crystal	symmetry	case	theory	CBM depth below vacuum [eV]
HfZrS4	P2/m	sheet, 1 layer	PBEsol	5.4